Relaxed structures from a DFT study of atomic F adsorbed on Si-terminated IrSi(011) (axes b < a < c) precovered with 5.1 F per nm²

They can include metastable forms and reference structures, such as a clean host or a free molecule. Learned potentials proposed many of the starting structures, and made any amorphous part.

A slab (F9Ir48Si48), relaxed in rev-vdW-DF2 with the first 48 atoms held:
105
Lattice="13.176 0 0 -5.5698 11.9409 0 0 0 22.5" pbc="T T F"
Si 6.923 2.416 6
Si -0.296 2.818 6
Si 2.237 5.401 6
Si 8.194 5.803 6
Si -2.449 8.386 6
Si 3.507 8.788 6
Si 6.04 11.371 6
Si -1.179 11.774 6
Ir 0.398 0.6 6.788
Ir 4.62 2.107 6.788
Ir 8.888 3.585 6.788
Ir -0.066 5.092 6.788
Ir 4.201 6.571 6.788
Ir 8.423 8.078 6.788
Ir -0.485 9.556 6.788
Ir 3.737 11.063 6.788
Ir 6.696 0.194 7.05
Ir 10.963 1.672 7.05
Ir 2.009 3.179 7.05
Ir 6.277 4.657 7.05
Ir -2.677 6.164 7.05
Ir 1.59 7.643 7.05
Ir 5.812 9.15 7.05
Ir -3.096 10.628 7.05
Si 2.703 0.961 7.837
Si 8.66 1.364 7.837
Si 11.193 3.947 7.837
Si 3.973 4.349 7.837
Si 6.506 6.932 7.837
Si -0.713 7.334 7.837
Si 1.82 9.917 7.837
Si 7.777 10.319 7.837
Si 12.434 0.724 8.916
Si 5.215 1.126 8.916
Si 7.747 3.709 8.916
Si 0.528 4.111 8.916
Si 3.061 6.694 8.916
Si 9.018 7.096 8.916
Si -1.625 9.68 8.916
Si 4.331 10.082 8.916
Ir 10.131 0.415 9.704
Ir 1.222 1.894 9.704
Ir 5.444 3.401 9.704
Ir 9.712 4.879 9.704
Ir 0.758 6.386 9.704
Ir 5.025 7.864 9.704
Ir -3.929 9.371 9.704
Ir 0.339 10.849 9.704
Ir -2.247 11.897 9.834
Ir 7.493 1.485 9.909
Ir -1.373 2.965 9.888
Ir 2.819 4.473 9.87
Ir 7.118 5.942 9.874
Ir -1.857 7.478 9.909
Ir 2.439 8.927 9.873
Ir 6.623 10.458 9.89
Si 3.51 2.226 10.662
Si 9.504 2.641 10.694
Si -1.193 5.256 10.722
Si 4.821 5.614 10.687
Si 7.321 8.228 10.709
Si 0.112 8.686 10.693
Si 2.559 11.227 10.704
Si -4.52 11.6 10.682
Si 0.096 2.093 11.914
Si 6.093 2.412 11.907
Si 8.616 5.063 11.925
Si 1.385 5.425 11.914
Si 3.952 8.006 11.907
Si -3.245 8.457 11.914
Si 5.205 11.439 11.924
Ir 2.161 3.208 12.43
Ir 1.574 7.753 12.39
Ir 10.935 1.826 12.482
Ir 6.272 4.785 12.454
Ir -2.536 6.228 12.518
Ir 5.97 9.196 12.479
Ir -3.071 10.74 12.545
Ir 6.716 0.112 12.573
Ir 3.294 10.215 12.645
Ir 4.168 1.335 12.731
Ir 8.341 2.805 12.692
Ir -0.543 4.29 12.73
Ir 3.667 5.777 12.693
Ir 7.985 7.276 12.723
Ir 7.482 11.765 12.666
Ir -0.959 8.86 12.757
Si 8.944 0.565 13.547
Si 1.815 1 13.568
Si 4.352 3.585 13.58
Si 10.326 3.96 13.597
Si -0.334 6.611 13.578
Si 5.679 6.924 13.567
Si 8.186 9.571 13.577
Si -0.961 11.119 13.643
Si 1.181 9.75 13.677
F 9.14 0.531 15.14
F 1.698 1.158 15.16
F 4.494 3.568 15.178
F 10.219 4.082 15.194
F -0.158 6.586 15.172
F 5.572 7.059 15.163
F 8.304 9.574 15.177
F -1.041 11.196 15.249
F 1.323 9.684 15.271

A slab (F9Ir48Si48), relaxed in rev-vdW-DF2 with the first 48 atoms held:
105
Lattice="13.176 0 0 -5.5698 11.9409 0 0 0 22.5" pbc="T T F"
Si 6.923 2.416 6
Si -0.296 2.818 6
Si 2.237 5.401 6
Si 8.194 5.803 6
Si -2.449 8.386 6
Si 3.507 8.788 6
Si 6.04 11.371 6
Si -1.179 11.774 6
Ir 0.398 0.6 6.788
Ir 4.62 2.107 6.788
Ir 8.888 3.585 6.788
Ir -0.066 5.092 6.788
Ir 4.201 6.571 6.788
Ir 8.423 8.078 6.788
Ir -0.485 9.556 6.788
Ir 3.737 11.063 6.788
Ir 6.696 0.194 7.05
Ir 10.963 1.672 7.05
Ir 2.009 3.179 7.05
Ir 6.277 4.657 7.05
Ir -2.677 6.164 7.05
Ir 1.59 7.643 7.05
Ir 5.812 9.15 7.05
Ir -3.096 10.628 7.05
Si 2.703 0.961 7.837
Si 8.66 1.364 7.837
Si 11.193 3.947 7.837
Si 3.973 4.349 7.837
Si 6.506 6.932 7.837
Si -0.713 7.334 7.837
Si 1.82 9.917 7.837
Si 7.777 10.319 7.837
Si 12.434 0.724 8.916
Si 5.215 1.126 8.916
Si 7.747 3.709 8.916
Si 0.528 4.111 8.916
Si 3.061 6.694 8.916
Si 9.018 7.096 8.916
Si -1.625 9.68 8.916
Si 4.331 10.082 8.916
Ir 10.131 0.415 9.704
Ir 1.222 1.894 9.704
Ir 5.444 3.401 9.704
Ir 9.712 4.879 9.704
Ir 0.758 6.386 9.704
Ir 5.025 7.864 9.704
Ir -3.929 9.371 9.704
Ir 0.339 10.849 9.704
Ir 7.503 1.493 9.887
Ir -1.378 2.96 9.863
Ir 2.809 4.491 9.885
Ir 7.117 5.948 9.881
Ir -1.869 7.468 9.896
Ir 2.439 8.936 9.866
Ir 6.622 10.452 9.88
Ir -2.254 11.922 9.882
Si 0.158 8.585 10.641
Si 3.497 2.277 10.714
Si 9.496 2.644 10.694
Si -1.136 5.236 10.727
Si 4.818 5.628 10.685
Si 7.306 8.233 10.71
Si 2.624 11.219 10.725
Si -4.563 11.599 10.694
Si 0.127 2.08 11.9
Si 6.086 2.493 11.93
Si 8.588 5.073 11.928
Si 3.936 8.082 11.922
Si -3.309 8.436 11.903
Si -0.759 11.097 11.926
Si 5.202 11.438 11.921
Si 1.323 5.499 12.023
Ir 1.621 7.829 12.398
Ir 6.854 0.26 12.511
Ir 10.938 1.82 12.468
Ir 2.164 3.257 12.511
Ir 6.255 4.835 12.48
Ir -2.55 6.161 12.46
Ir 5.965 9.223 12.491
Ir -3.107 10.792 12.457
Ir -1.018 8.83 12.629
Ir 4.16 1.328 12.73
Ir 8.359 2.83 12.713
Ir -0.512 4.183 12.71
Ir 3.652 5.835 12.677
Ir 7.943 7.286 12.736
Ir 7.472 11.793 12.71
Ir 3.285 10.287 12.753
Si 9.061 0.63 13.604
Si 1.853 0.999 13.585
Si 4.365 3.625 13.592
Si 10.356 3.985 13.598
Si 5.63 6.971 13.589
Si 8.173 9.577 13.591
Si 0.955 9.922 13.57
Si -1.377 7.094 14.266
F -0.187 6.336 15.026
F 9.232 0.612 15.2
F 1.771 1.114 15.184
F 4.518 3.611 15.19
F 10.296 4.076 15.204
F 5.53 7.101 15.185
F 8.328 9.581 15.187
F 0.892 9.998 15.174
F -2.222 7.739 15.459

A slab (F9Ir48Si48), relaxed in rev-vdW-DF2 with the first 48 atoms held:
105
Lattice="13.176 0 0 -5.5698 11.9409 0 0 0 22.5" pbc="T T F"
Si 6.923 2.416 6
Si -0.296 2.818 6
Si 2.237 5.401 6
Si 8.194 5.803 6
Si -2.449 8.386 6
Si 3.507 8.788 6
Si 6.04 11.371 6
Si -1.179 11.774 6
Ir 0.398 0.6 6.788
Ir 4.62 2.107 6.788
Ir 8.888 3.585 6.788
Ir -0.066 5.092 6.788
Ir 4.201 6.571 6.788
Ir 8.423 8.078 6.788
Ir -0.485 9.556 6.788
Ir 3.737 11.063 6.788
Ir 6.696 0.194 7.05
Ir 10.963 1.672 7.05
Ir 2.009 3.179 7.05
Ir 6.277 4.657 7.05
Ir -2.677 6.164 7.05
Ir 1.59 7.643 7.05
Ir 5.812 9.15 7.05
Ir -3.096 10.628 7.05
Si 2.703 0.961 7.837
Si 8.66 1.364 7.837
Si 11.193 3.947 7.837
Si 3.973 4.349 7.837
Si 6.506 6.932 7.837
Si -0.713 7.334 7.837
Si 1.82 9.917 7.837
Si 7.777 10.319 7.837
Si 12.434 0.724 8.916
Si 5.215 1.126 8.916
Si 7.747 3.709 8.916
Si 0.528 4.111 8.916
Si 3.061 6.694 8.916
Si 9.018 7.096 8.916
Si -1.625 9.68 8.916
Si 4.331 10.082 8.916
Ir 10.131 0.415 9.704
Ir 1.222 1.894 9.704
Ir 5.444 3.401 9.704
Ir 9.712 4.879 9.704
Ir 0.758 6.386 9.704
Ir 5.025 7.864 9.704
Ir -3.929 9.371 9.704
Ir 0.339 10.849 9.704
Ir 7.503 1.494 9.893
Ir -1.37 2.96 9.883
Ir 2.82 4.487 9.884
Ir 7.12 5.944 9.881
Ir -1.855 7.483 9.904
Ir 2.434 8.924 9.897
Ir 6.622 10.452 9.882
Ir -2.262 11.913 9.88
Si 3.505 2.268 10.709
Si 9.502 2.64 10.691
Si -1.18 5.258 10.711
Si 4.819 5.632 10.701
Si 7.317 8.235 10.705
Si 0.139 8.624 10.742
Si 2.611 11.223 10.726
Si -4.565 11.601 10.697
Si -0.778 11.059 11.846
Si 0.124 2.084 11.931
Si 6.082 2.465 11.925
Si 8.637 5.07 11.932
Si 1.416 5.481 11.913
Si 3.912 8.097 11.944
Si -3.253 8.462 11.936
Si 5.188 11.414 11.912
Ir 10.95 1.819 12.463
Ir 2.162 3.249 12.489
Ir 6.285 4.811 12.468
Ir -2.5 6.236 12.513
Ir 1.565 7.739 12.476
Ir 5.999 9.197 12.493
Ir -3.106 10.8 12.472
Ir 6.828 0.225 12.56
Ir 4.147 1.306 12.723
Ir 8.359 2.819 12.706
Ir -0.513 4.296 12.717
Ir 3.699 5.825 12.72
Ir 7.991 7.269 12.713
Ir 3.306 10.344 12.726
Ir 7.47 11.778 12.713
Ir -0.962 8.853 12.787
Si 9.03 0.639 13.643
Si 1.843 0.999 13.596
Si 4.369 3.6 13.584
Si 10.361 3.96 13.585
Si -0.313 6.586 13.62
Si 5.68 6.96 13.585
Si 8.187 9.563 13.594
Si 0.499 10.377 14.036
F 1.645 9.639 14.929
F 9.217 0.644 15.237
F 1.743 1.135 15.191
F 4.543 3.573 15.179
F 10.272 4.088 15.183
F -0.144 6.528 15.215
F 5.612 7.082 15.185
F 8.353 9.537 15.189
F -0.433 11.013 15.19

A slab (F8Ir48Si48), relaxed in rev-vdW-DF2 with the first 48 atoms held:
104
Lattice="13.176 0 0 -5.5698 11.9409 0 0 0 22.5" pbc="T T F"
Si 6.923 2.416 6
Si -0.296 2.818 6
Si 2.237 5.401 6
Si 8.194 5.803 6
Si -2.449 8.386 6
Si 3.507 8.788 6
Si 6.04 11.371 6
Si -1.179 11.774 6
Ir 0.398 0.6 6.788
Ir 4.62 2.107 6.788
Ir 8.888 3.585 6.788
Ir -0.066 5.092 6.788
Ir 4.201 6.571 6.788
Ir 8.423 8.078 6.788
Ir -0.485 9.556 6.788
Ir 3.737 11.063 6.788
Ir 6.696 0.194 7.05
Ir 10.963 1.672 7.05
Ir 2.009 3.179 7.05
Ir 6.277 4.657 7.05
Ir -2.677 6.164 7.05
Ir 1.59 7.643 7.05
Ir 5.812 9.15 7.05
Ir -3.096 10.628 7.05
Si 2.703 0.961 7.837
Si 8.66 1.364 7.837
Si 11.193 3.947 7.837
Si 3.973 4.349 7.837
Si 6.506 6.932 7.837
Si -0.713 7.334 7.837
Si 1.82 9.917 7.837
Si 7.777 10.319 7.837
Si 12.434 0.724 8.916
Si 5.215 1.126 8.916
Si 7.747 3.709 8.916
Si 0.528 4.111 8.916
Si 3.061 6.694 8.916
Si 9.018 7.096 8.916
Si -1.625 9.68 8.916
Si 4.331 10.082 8.916
Ir 10.131 0.415 9.704
Ir 1.222 1.894 9.704
Ir 5.444 3.401 9.704
Ir 9.712 4.879 9.704
Ir 0.758 6.386 9.704
Ir 5.025 7.864 9.704
Ir -3.929 9.371 9.704
Ir 0.339 10.849 9.704
Ir 7.511 1.502 9.889
Ir -1.377 2.965 9.882
Ir 2.817 4.477 9.894
Ir 7.115 5.946 9.884
Ir -1.863 7.47 9.901
Ir 2.435 8.929 9.877
Ir 6.636 10.468 9.905
Ir -2.253 11.911 9.896
Si 3.494 2.267 10.734
Si 9.496 2.647 10.705
Si -1.173 5.252 10.728
Si 4.811 5.626 10.697
Si 7.309 8.243 10.719
Si 0.136 8.618 10.699
Si 2.631 11.22 10.703
Si -4.551 11.613 10.743
Si 0.12 2.121 11.852
Si 6.082 2.471 11.911
Si 8.581 5.098 11.887
Si 1.405 5.458 11.916
Si 3.956 8.059 11.931
Si -3.269 8.466 11.917
Si -0.775 11.094 11.943
Si 5.242 11.449 11.933
Ir 6.886 0.249 12.494
Ir 10.973 1.844 12.483
Ir 6.258 4.817 12.477
Ir -2.532 6.229 12.533
Ir 1.604 7.808 12.471
Ir 5.99 9.227 12.521
Ir -3.12 10.729 12.469
Ir 2.16 3.218 12.582
Ir 4.205 1.401 12.735
Ir 8.355 2.828 12.745
Ir 3.672 5.813 12.716
Ir 7.975 7.297 12.734
Ir -0.988 8.817 12.713
Ir 3.307 10.258 12.711
Ir -0.506 4.316 12.76
Ir 7.534 11.846 12.792
Si 10.329 4.004 13.407
Si 9.076 0.6 13.59
Si -0.288 6.615 13.589
Si 5.671 6.958 13.597
Si 8.179 9.588 13.623
Si 0.997 9.955 13.583
Si 4.358 3.635 13.658
Si 1.395 1.42 14.042
F 2.54 0.676 14.933
F 9.258 0.582 15.186
F 0.468 2.048 15.205
F -0.139 6.588 15.189
F 5.575 7.088 15.195
F 8.356 9.53 15.219
F 0.923 10.078 15.182
F 4.544 3.635 15.253
